DFT results

Li2TaNbO6 in C2, monoclinic, +1.5% uniaxial strain parallel to [010] | DFT (PBE) | lattice parameter a 5.074 angstrom | b lattice parameter 9.869 angstrom | lattice parameter c 5.144 angstrom | mass density 5.018 g/cc | mean nearest-neighbour distance 1.981 angstrom | minimum first-shell coordination distance d_min of Li 2.048 angstrom